DFT results

compound & space group & system & functional & result \\
\hline
AgAlSiS$_4$ & I$\bar{4}$ & Ni$_{\mathrm{Al}}$ center, on 1 of 5 sublattice sites & SevenNet-0 (machine-learned potential) & ΔE$_{sub}$ 2.86 eV \\
CsCuCdS$_2$ & Cmme & - & r²SCAN+rVV10 & harmonic mean of the directional hole effective masses 1.441 mₑ \\